- the reaction CH3CH(CH3)O* → CH3CHCH3* + O* on Al-terminated Al3Ti(110): RPBE//rev-vdW-DF2 (remark: not checked against measurements) surface reaction energy ΔE, each adsorbate in its own cell -0.55 eV